Computed values

non-crystalline Ga-Zn oxide of metal composition Ga:Zn = 1:1, Ga atom (neighbours O at 1.78, 1.84 and 1.91 Å; H at 1.67 Å; nearest metal Zn at 2.90 Å; 1.67 Å from the defect) at an O vacancy holding one H (charge -1; as H on metal; the missing O was bonded to 2 Ga and 2 Zn; nearest metals Zn at 1.9 Å, Ga at 2.1 Å, Ga at 2.1 Å, Zn at 2.2 Å and Zn at 3.2 Å) by LAK on r2SCAN geometries (remark: such values missed their lab check; a learned potential made the glass; metals trap two of the electrons, and in HSE06 such forms are almost never as stable as charge +1; the sign means little, as η is near 1) => quadrupole coupling C_Q of ⁷¹Ga 21.8 MHz, field-gradient asymmetry η 0.99
zinc-blende Ge<sub>0.5</sub>Si<sub>0.5</sub>, point defect Mg<sub>i</sub>, chemical potentials referenced to the elemental phases by r2SCAN with HSE06 band edges (remark: a lower state may be missing; not checked against measurements) => formation energy with Fermi level in mid gap 2.11 eV, most stable charge with Fermi level in mid gap 2 e
SiO<sub>2</sub>(101) surface (α-cristobalite) bearing 4.9 OH/nm² as single silanols, reaction O-H* + Y(MeCp)3 → O-Y(MeCp)2* + MeCpH (first ligand exchange), 1.63 nm² supercell by transition-state theory on HSE06-D3(BJ)//r2SCAN+rVV10 (remark: r2SCAN+rVV10 missed its lab check on barriers) => log10 of the rate constant of crossing the barrier in s⁻¹ (from the adsorbed state, 100 °C) 5.9, log10 of the rate constant of crossing the barrier in s⁻¹ (from the adsorbed state, 200 °C) 7.4, log10 of the rate constant of crossing the barrier in s⁻¹ (from the adsorbed state, 300 °C) 8.3, log10 of the rate constant of crossing the barrier in s⁻¹ (from the adsorbed state, 400 °C) 8.9
lone Mn atom on a substrate-free pristine 1H-NbS<sub>2</sub> single layer, adatom at its adsorption site, supercell with 48 sheet atoms by rev-vdW-DF2 => work function (on the atom's side) 5.74 eV
SiBr<sub>4</sub>* dissociation to SiBr<sub>3</sub>* + Br* over Si-terminated HfSi(210) (lattice constants b < c < a) by rev-vdW-DF2 => Si-Br distance in the transition state (breaking bond) 2.38 Å, magnitude of the transition state's imaginary frequency (rigid slab) 52 cm-1, net Bader charge on the adsorbate in the transition state -0.42 e, zero-point correction to the forward barrier -0.02 eV
a free-standing (100) film of 4 cation layers cut from polar orthorhombic (Pca21) Hf0.5Zr0.5O2, polar axis c, Hf and Zr in alternate planes, with 2 H2O taken up on each face per 26 Å² cell by PBEsol on r2SCAN+rVV10 geometries (remark: not checked against measurements; sensitive to the arrangement of H) => vacuum level at the polarization's positive face minus that at its negative face -0.34 eV
W_2 on bare Si(100)-p(2×2) featuring buckled surface dimers, no passivation, most stable structure located, not reacted with the substrate by r2SCAN+rVV10 (remark: this method missed its lab check; may include a change of the surface itself; rests on an intact structure that is metastable against reacting with the surface) => binding energy per atom against isolated adatoms (positive if bound) 0.33 eV, energy to detach one atom as an isolated adatom 0.65 eV, energy per atom relative to the bulk metal 2.34 eV, binding energy per atom against free atoms (positive if bound) 6.01 eV
wet-etch step in which HF in water breaks the Si-Ge bond of the SiGe cluster model SiH(OH)<sub>2</sub>-GeH<sub>3</sub>, 3 added explicit waters, c(etchant) = 1 mol/L, along the associative path by PBE0-D3(BJ)/SMD//B3LYP-D4 (remark: this method missed its lab check; the change with temperature is unreliable; ωB97M-V's barriers for Ge and SiGe are far above those from measured etch rates) => log10 of the Eyring rate per bond in s⁻¹ (80 °C, 1 mol/L of etchant) 3.1